Computed values

SiH2I adsorbed on Si-terminated Mo3Si(110) precovered with 8.9 Cl per nm², 1.35 nm² cell / rev-vdW-DF2 (remark: the layer rearranges into a higher form than its reference, and a lower one may exist) / shortest bond from adsorbate Si to surface Si: 2.30 Å / shortest bond from adsorbate Si to surface Mo: 2.85 Å / shortest bond from adsorbate H to surface Mo: 1.91 Å / longest Si-H bond length within the adsorbate: 1.61 Å / Si-I bond length within the adsorbate: 2.44 Å
SiCl<sub>3</sub> at Ni-terminated Ni<sub>2</sub>Si(100) (δ phase, b < a < c axis convention) precovered by 13.4 Si per nm², supercell area of 1.05 nm² / rev-vdW-DF2 (remark: the surface itself rearranges) / shortest bond from adsorbate Si to surface Si: 2.35 Å / longest Cl-Si bond length within the adsorbate: 2.08 Å